amorphous HfO2 with 6.7 OH per nm², surface Hf atom (bonded to 6 O, and to O of the adsorbate; 3.3 Å below the adsorbate-free surface's top heavy atom) beside intact adsorbed EtOH, coverage 0.84 per nm²
functional: r²SCAN+rVV10
remark: one small patch, and a learned potential made the glass
shortest bond length Hf-O: 2.00 Å
longest bond length Hf-O: 2.25 Å
bond length Hf-O (to the adsorbate): 2.40 Å